InGa5Te6, two-dimensional structure, ε_biax = +2.4% in plane by PBEsol+D3(BJ) => ionization energy 5.23 eV
InGaSe2, sheet by LAK (remark: doubtful) => ionization energy 6.25 eV
ordered W0.5Mo0.5Se2, two-dimensional structure by LDA => ionization energy 5.47 eV
GaTe, sheet, +1.2% biaxial strain in its plane by GGA-PBE => ionization energy 5.22 eV
SnO, sheet, -1.5% uniaxial strain along a shortest lattice vector by HSE06@PBE => ionization energy 6.12 eV
Sb2S3, two-dimensional structure by rVV10 => ionization energy 6.12 eV
HfZrSnSe6, two-dimensional structure by HSE => ionization energy 6.38 eV
GaSbBr6, sheet by PBEsol+D3(BJ) => ionization energy 6.71 eV
MnPS3, two-dimensional structure by r²SCAN (remark: not the ground state) => ionization energy 5.69 eV
Bi3SbS6, sheet by HSE (remark: doubtful) => ionization energy 6.54 eV
ordered WS0.5Se1.5, two-dimensional structure by HSE06@PBE (remark: doubtful) => ionization energy 5.21 eV
MoS2, sheet, on the lattice of TaS2 by r²SCAN => ionization energy 5.83 eV
BiSbN2F2, two-dimensional structure by GGA-PBEsol => ionization energy 6.35 eV
GeF4, two-dimensional structure by GGA-PBE => ionization energy 10.64 eV
InTe, two-dimensional structure by PBE+D4 => ionization energy 5.47 eV
Cd2PCl, two-dimensional structure by PBE+D3 (remark: doubtful) => ionization energy 4.51 eV